DFT-HSE06 predicts that MgZn3Se4 [P-43m] has a V/N of 24.0 Å³ per atom.
DFT-PBEsol gives monoclinic Cu2GeS3 [Cc] a V/N of 17.9 Å³ per atom.